At the r2SCAN level, the (11-20) surface of InAlAsBi (R3m) (20.1 Å film) shows a conduction band minimum below the vacuum level of 4.28 eV. At the HSE06 level, a (010)-oriented surface of orthorhombic ordered Hf$_{0.5}$Ti$_{0.5}$O$_2$ (P2$_1$2$_1$2) (7.6 Å thick film) shows a conduction band minimum below the vacuum level of 3.35 eV. At the PBEsol level, a sheet of Pt$_2$Pd$_2$Te$_3$SeS$_4$ (remark: doubtful) shows a conduction band minimum below the vacuum level of 3.89 eV. At the HSE06@PBE level, a sheet of monoclinic HfSSe (C2/m) (thickness of 5 layers) shows a conduction band minimum below the vacuum level of 4.81 eV. According to HSE06, a (11$\bar{2}$0)-oriented surface of trigonal TiSiC$_2$ (P3m1) (8.0 Å thick film) has a conduction band minimum below the vacuum level of 3.08 eV. At the HSE06+D4 level, a (11$\bar{2}$0)-oriented surface of rhombohedral InGaAsBi (R3m) (11.0 Å thick film) shows a conduction band minimum below the vacuum level of 3.81 eV. According to LDA, a (100)-oriented surface of tetragonal GaTlSe$_2$ (I4/mcm) (3.9 Å thick film) has a conduction band minimum below the vacuum level of 4.80 eV. At the rev-vdW-DF2 level, a sheet of GeBiSbTe4 (R3m) (1 layer) shows a conduction band minimum below the vacuum level of 4.36 eV. At the PBE+D3(BJ)+SOC level, a sheet of rhombohedral Sb$_2$SeTe$_2$ (R3m) (1-layer) (remark: doubtful) shows a conduction band minimum below the vacuum level of 4.80 eV. At the HSEsol level, a (010) film of InScYN$_3$ (roughly 7 angstroms thick, using the ordered phase's crystallographic axes) shows a conduction band minimum below the vacuum level of 2.31 eV. At the PBEsol level, a (110)-oriented surface of monoclinic V$_2$CaO$_6$ (C2/m) (6.9 Å thick film) shows a conduction band minimum below the vacuum level of 4.67 eV. At the rSCAN level, the (11-20) surface of In2CS (P3m1) (5.7 Å film) shows a conduction band minimum below the vacuum level of 4.51 eV. According to optB88-vdW, a sheet of monoclinic ZrHfS$_2$Se$_2$ (Cm) (thickness of 2 layers) (remark: doubtful) has a conduction band minimum below the vacuum level of 5.32 eV. At the HSE06@PBE level, a (11$\bar{2}$0)-oriented surface of ferroelectric NbLiO$_3$ (10.3 Å thick film) shows a conduction band minimum below the vacuum level of 3.09 eV. As measured, NbLiO3 (R3c) has an electron affinity of 1.5 eV. At the revPBE level, a (110) film of ZnO (about 10 Å thick) shows a conduction band minimum below the vacuum level of 4.61 eV. According to PBE+D3, a sheet of orthorhombic HAlO$_2$ (Cmc2$_1$) (1-layer) has a conduction band minimum below the vacuum level of 1.13 eV. At the PBE level, the (010) surface of Li2VO3 (Cc) (4.2 Å film) shows a conduction band minimum below the vacuum level of 2.64 eV. At the PBE level, the (11-20) surface of wurtzite CdSe (P63mc) (6.4 Å film) shows a conduction band minimum below the vacuum level of 4.06 eV. When CdSe (P63mc) is measured, the electron affinity is 4.95 eV (approximate value). At the r2SCAN level, the (010) surface of CdZnSSe (Pmc21) (14.1 Å film) shows a conduction band minimum below the vacuum level of 4.03 eV. At the PBE+D3(BJ) level, a (10$\bar{1}$0)-oriented surface of wurtzite GaSb (7.5 Å thick film) shows a conduction band minimum below the vacuum level of 3.81 eV. Experiment gives GaSb (F-43m) an electron affinity of 4.06 eV (approximate value). According to r2SCAN+D3(BJ), a sheet of rhombohedral BiSbSeTe$_2$ (R3m) (1-layer) (remark: doubtful) has a conduction band minimum below the vacuum level of 4.33 eV. At the PBEsol level, a (11$\bar{2}$0)-oriented surface of trigonal Na$_2$BaS$_2$ (P$\bar{3}$m1) (13.6 Å thick film) shows a conduction band minimum below the vacuum level of 1.93 eV. According to HSE03, a (110) film of ZnCuO$_2$ (~8 Å slab cut parallel to {110} of the tetragonal parent structure, with Ge occupying the outermost Cu sites) has a conduction band minimum below the vacuum level of 3.75 eV. According to PBEsol, the (100) surface of HfVO4 (P21) (4.8 Å film) has a conduction band minimum below the vacuum level of 4.89 eV.